DFT results

| compound | symmetry | method | result |
|---|---|---|---|
| orthorhombic Ca₃MgZn | Cmcm | DFT-r2SCAN | magnitude of CQ(Zn) 1.49 MHz; frequency of the uppermost Zn NQR line 0.448 MHz |
| tetragonal Y₂MgPd₄Ge₃ | P4̄m2 | DFT-r2SCAN | zz component of the Y electric-field-gradient tensor in its principal axis system 3.26 ×10²¹ V/m²; asymmetry parameter η of the Y EFG tensor 0.77; zz component of the Mg electric-field-gradient tensor in its principal axis system -0.22 ×10²¹ V/m²; asymmetry parameter η of the Mg EFG tensor 0.00; magnitude of CQ(Mg) 1.04 MHz; frequency of the uppermost Mg NQR line 0.312 MHz |
| orthorhombic La₃Ru₄Si₁₂ | Cmce | DFT-r2SCAN | g(EF) 0.24 per eV per atom |
| tetragonal TaCo₂Ir | P4/mmm | DFT-r2SCAN | local magnetic moment on Ta -0.24 μ_B; local magnetic moment on Co 1.04 μ_B; local magnetic moment on Ir 0.10 μ_B |
| triclinic Bi₆MgNb₃O₁₈ | P1 | DFT-r2SCAN | zz component of the Mg electric-field-gradient tensor in its principal axis system -1.00 ×10²¹ V/m²; asymmetry parameter η of the Mg EFG tensor 0.65; magnitude of CQ(Mg) 4.84 MHz; frequency of the uppermost Mg NQR line 1.35 MHz |
| monoclinic Hg₃Tl₄S₂ | C2/m | DFT-HSE06 | calculated band-gap energy (incl. SOC) 0.00 eV |
| monoclinic TiNbCu | P2₁/m | DFT-r2SCAN | titanium 3d occupation number per atom 2.9; centre of gravity of the occupied Ti 3d states with respect to the Fermi energy -1.47 eV; niobium 4d occupation number per atom 4.4; centre of gravity of the occupied Nb 4d states with respect to the Fermi energy -1.76 eV; copper 3d occupation number per atom 9.6; centre of gravity of the occupied Cu 3d states with respect to the Fermi energy -3.39 eV |
| monoclinic MgIBr | P2₁/m | r2SCAN+rVV10 shifted to the HSE06 gap | index of refraction for 589 nm light polarized perpendicular to the bc-plane 1.98; refractive index n in the crystallographic c direction at λ = 589 nm 2.00; nb(589 nm) 2.02 |